Computed values

bilayer of GaSe-type Ga2SSe (Se-Ga-Ga-S from the bottom) on HfS2 with its upper layer shifted 5/6 of the cell's long diagonal from AbC CbbC stacking, sites lettered from the bottom, anions in capitals, strained to a common lattice, AbC AccA is at 1/3
functional: r²SCAN+rVV10
remark: not checked against measurements
energy relative to AbC AccA stacking: 43.90 meV per unit cell
interlayer spacing between the facing atomic planes: 3.514 Å
electrostatic potential step (vacuum above minus below): -144.8 mV

a bilayer of GaSe-type GaInS2 (S-Ga-In-S from the bottom) on SnSe2 in AbC CbbC stacking, sites lettered from the bottom, anions in capitals, strained to a common lattice
functional: optB86b-vdW
remark: not checked against measurements; sensitive to the choice of valence shells
energy relative to AbC AccA stacking: 72.50 meV per unit cell
interlayer spacing between the facing atomic planes: 3.723 Å

single GaSe-type AlSe layer on a single HfSe2 layer in antiparallel orientation and AbC BaaB registry, sites lettered from the bottom, anions in capitals, strained to a common lattice
functional: HSE06-D3(BJ) on r²SCAN+rVV10 geometries
remark: not checked against measurements; sensitive to the layer spacing, which this method didn't relax
energy relative to AbC AccA stacking: 14.71 meV per unit cell

single GaSe-type AlSe layer on a single PtSe2 layer in antiparallel orientation and AbC BaaB registry, sites lettered from the bottom, anions in capitals, strained to a common lattice
functional: optB86b-vdW
remark: not checked against measurements; sensitive to the choice of valence shells
energy relative to AbC AccA stacking: -1.07 meV per unit cell
interlayer spacing between the facing atomic planes: 3.122 Å